Q: What does r2SCAN+rVV10 give for S$_{12}$Ta$_7$ (P$\bar{3}$1m) (remark: the magnetic order is undecided)?
A: The max. atomic moment is 0.46 Bohr magnetons, the J$_s$ is 0.00 T, the abs(P(E$_F$)) is 0.00 % and the magnetic energy difference ΔE = E$_{other}$ − E$_{FM}$ (lowest-energy other order) is 0.0 meV per magnetic atom.

Q: What does r2SCAN+U give for AlTi3O8 (P-1) (remark: the magnetic order is undecided)?
A: The max. atomic moment is 0.62 Bohr magnetons, the J$_s$ is 0.09 T and the magnetic energy difference ΔE = E$_{other}$ − E$_{FM}$ (lowest-energy other order) is 0.0 meV per magnetic atom.

Task: estimate the r2SCAN+rVV10 result for As$_8$Bi$_{23}$MoTe$_{24}$ (Cm).
Answer: max. atomic moment 2.06 Bohr magnetons, J$_s$ 0.00 T and magnetic energy difference ΔE = E$_{other}$ − E$_{FM}$ (lowest-energy other order) -1 meV per magnetic atom

Q: What does r2SCAN+U give for CrFeO$_5$P (C2/c)?
A: The max. atomic moment is 3.50 Bohr magnetons, the J$_s$ is 0.00 T and the magnetic energy difference ΔE = E$_{other}$ − E$_{FM}$ (lowest-energy other order) is -16 meV per magnetic atom.

Task: estimate the r2SCAN meta-GGA result for C$_{18}$Nb$_{13}$Yb$_6$ (R$\bar{3}$m).
Answer: max. atomic moment 0.57 Bohr magnetons, J$_s$ 0.00 T and abs(P(E$_F$)) 0.00 %

Task: estimate the r2SCAN meta-GGA result for BaFe$_{10}$Ge$_5$ (P4/m).
Answer: max. atomic moment 2.78 Bohr magnetons, J$_s$ 1.24 T, abs(P(E$_F$)) 22 % and magnetic energy difference ΔE = E$_{other}$ − E$_{FM}$ (lowest-energy other order) 87 meV per magnetic atom

Task: estimate the r2SCAN meta-GGA result for TlGdSe2 (R-3m, rhombohedral).
Answer: max. atomic moment 6.99 Bohr magnetons, J$_s$ 0.00 T and magnetic energy difference ΔE = E$_{other}$ − E$_{FM}$ (lowest-energy other order) -3 meV per magnetic atom

Task: estimate the r2SCAN meta-GGA result for YMg2 (Cmcm) (remark: the magnetic order is undecided).
Answer: max. atomic moment 0.28 Bohr magnetons, J$_s$ 0.03 T, abs(P(E$_F$)) 7 % and magnetic energy difference ΔE = E$_{other}$ − E$_{FM}$ (lowest-energy other order) 1 meV per magnetic atom

Task: estimate the r2SCAN meta-GGA result for Co$_6$Fe$_5$Mn (Immm).
Answer: max. atomic moment 3.39 Bohr magnetons, J$_s$ 2.42 T, abs(P(E$_F$)) 45 % and magnetic energy difference ΔE = E$_{other}$ − E$_{FM}$ (lowest-energy other order) 127 meV per magnetic atom

Q: What does r2SCAN meta-GGA give for Al$_2$Fe$_4$TiW (R3m)?
A: The max. atomic moment is 2.26 Bohr magnetons, the J$_s$ is 0.00 T, the abs(P(E$_F$)) is 0.00 % and the magnetic energy difference ΔE = E$_{other}$ − E$_{FM}$ (lowest-energy other order) is -32 meV per magnetic atom.

Task: estimate the r2SCAN+U result for Ba$_8$LiMg$_2$MnMo$_4$O$_{24}$ (I4/mmm) (remark: the magnetic order is undecided).
Answer: max. atomic moment 3.33 Bohr magnetons, J$_s$ 0.09 T and magnetic energy difference ΔE = E$_{other}$ − E$_{FM}$ (lowest-energy other order) 0.0 meV per magnetic atom

Task: estimate the r2SCAN meta-GGA result for CsBaMnCrN4 (Pbcm) (remark: the magnetic order is undecided).
Answer: max. atomic moment 1.17 Bohr magnetons, J$_s$ 0.04 T, abs(P(E$_F$)) 43 % and magnetic energy difference ΔE = E$_{other}$ − E$_{FM}$ (lowest-energy other order) -141 meV per magnetic atom

Q: What does r2SCAN meta-GGA give for N$_5$Sc$_4$Zr (P6$_3$/mmc)?
A: The max. atomic moment is 0.21 Bohr magnetons, the J$_s$ is 0.00 T, the abs(P(E$_F$)) is 0.00 % and the magnetic energy difference ΔE = E$_{other}$ − E$_{FM}$ (lowest-energy other order) is -5 meV per magnetic atom.

Q: What does r2SCAN meta-GGA give for Ni$_8$O$_7$ (Pmmm)?
A: The max. atomic moment is 1.56 Bohr magnetons, the J$_s$ is 0.00 T and the magnetic energy difference ΔE = E$_{other}$ − E$_{FM}$ (lowest-energy other order) is -155 meV per magnetic atom.

Q: What does r2SCAN meta-GGA give for CrPSe$_3$ (C2/m)?
A: The max. atomic moment is 3.53 Bohr magnetons, the J$_s$ is 0.00 T, the abs(P(E$_F$)) is 0.00 % and the magnetic energy difference ΔE = E$_{other}$ − E$_{FM}$ (lowest-energy other order) is -20 meV per magnetic atom.

Q: What does HSE06 hybrid DFT give for Cu$_9$KMgMnS$_{13}$Sb$_4$ (C2) (remark: the magnetic order is undecided)?
A: The max. atomic moment is 4.26 Bohr magnetons, the J$_s$ is 0.10 T and the magnetic energy difference ΔE = E$_{other}$ − E$_{FM}$ (lowest-energy other order) is -0.1 meV per magnetic atom.